crystal; case; theory; Te 5p share of the orbital emptied by vertical ionization [%]; root-mean-square radius of the orbital emptied by vertical ionization [Å]
gaseous TeH(NEtMe); name: (ethylmethylamido)hydridotellurium; ωB97M-V//ωB97X-D3(BJ); 96; 1.6